DFT results

- Au3Zn2In2 in C2/m: DFT (r2SCAN) real permittivity ε′ at 633 nm -19, imaginary permittivity ε″ at 633 nm 17
- CeIr2Ge2 in P4/nmm: DFT (r2SCAN) real permittivity ε′ at 633 nm 3.7, imaginary permittivity ε″ at 633 nm 20